formula, functional, result
film of hexagonal Co(10-10) on CrB4(101), r2SCAN+rVV10, work of separation per unit area 4.06 J m⁻²; shortest nearest-neighbor distance across the interface 1.98 Å; Φ(Co) − Φ(CrB4) -0.433 eV
film of Th2N2Te(102) on SrTiO3(100), r2SCAN+rVV10, work of separation per unit area 1.92 J m⁻²; shortest nearest-neighbor distance across the interface 1.88 Å; interface dipole potential -0.937 eV
Pmc21 InGaN2(010) [wurtzite (10-10)] on P42/mnm TiO2(100), r2SCAN+rVV10, work of separation per unit area 1.41 J m⁻²; shortest nearest-neighbor distance across the interface 1.85 Å; interface dipole potential -0.372 eV
"film of ScPtSb(100) on KBr(100), fit 2", r2SCAN+rVV10, work of separation per unit area 0.619 J m⁻²; shortest nearest-neighbor distance across the interface 3.12 Å; interface dipole potential 2.29 eV